DFT (PBE) predicts that Ni2PdSb4Zn (P2/m) ((100) biaxial strain, ε = -3%) has a cell parameter a of 5.481 Å, a unit-cell parameter b of 4.016 Å, a unit-cell edge length c of 6.988 Å, a crystallographic density D_x of 8.379 g/cc, an average nearest-neighbor distance of 2.627 Å and a shortest Zn–neighbor distance in the first coordination shell of 2.741 Å. PBE+U gives Dy2GdTl5 (Cmcm) a cell parameter a of 10.18 Å, a unit-cell parameter b of 8.145 Å and a unit-cell edge length c of 10.60 Å. When LiH (Fm-3m) is measured, a = 4.08 Å (NaCl type, 298 K) and the density is 0.775 g/cm³ (fcc). DFT (PBEsol) predicts that LiH (Fm-3m) has a cell parameter a of 3.981 Å, a crystallographic density D_x of 0.837 g/cc, an average nearest-neighbor distance of 1.990 Å, a shortest H–neighbor distance in the first coordination shell of 1.990 Å and a longest H–X distance (X = first-shell neighbor) of 1.990 Å. DFT (r2SCAN) gives GePt8Si7 (Pm) ((010) biaxial strain, ε = -0.75%) a cell parameter a of 5.606 Å, a unit-cell parameter b of 3.643 Å, a unit-cell edge length c of 11.89 Å, a crystallographic density D_x of 12.52 g/cc, an average nearest-neighbor distance of 2.418 Å and a shortest Pt–neighbor distance in the first coordination shell of 2.394 Å. DFT (r2SCAN) gives CoPt3Si4 (Pm) ((001) biaxial strain, ε = +0.5%) a cell parameter a of 5.430 Å, a unit-cell parameter b of 3.547 Å, a unit-cell edge length c of 5.900 Å, a crystallographic density D_x of 11.05 g/cc, an average nearest-neighbor distance of 2.356 Å and a shortest Co–neighbor distance in the first coordination shell of 2.313 Å. DFT (PBEsol) predicts that Al3As4In3P2 (Cm) ((010) biaxial strain, ε = +1.6%) has a cell parameter a of 13.86 Å, a unit-cell parameter b of 4.062 Å, a unit-cell edge length c of 11.80 Å, a crystallographic density D_x of 4.348 g/cc, an average nearest-neighbor distance of 2.492 Å and a shortest As–neighbor distance in the first coordination shell of 2.471 Å. DFT (PBEsol) predicts that Cd3HgSe4 (P3m1) has a cell parameter a of 4.319 Å, a unit-cell edge length c of 14.09 Å, a crystallographic density D_x of 6.228 g/cc and an average nearest-neighbor distance of 2.642 Å. DFT (PBE) gives Dy3Fe2Si7 (Cmmm) a cell parameter a of 4.010 Å, a unit-cell parameter b of 24.51 Å and a unit-cell edge length c of 4.086 Å.